| crystal | case | functional | remark | surface energy σ (mean of both faces) [J/m^2] | excess energy over the monoclinic bulk crystal (space group P21/c) [meV per cation] | magnitude of the vacuum-level step across the film [eV] |
|---|---|---|---|---|---|---|
| freestanding ZrO2 membrane with (100) faces and 5 cation layers, derived from the cubic Fm-3m polymorph | clean surface, symmetry-constrained | HSE06 on r2SCAN+rVV10 geometries | not checked against measurements; keeps its phase only while its symmetry is held | 1.69 | 713.0 | 0.00 |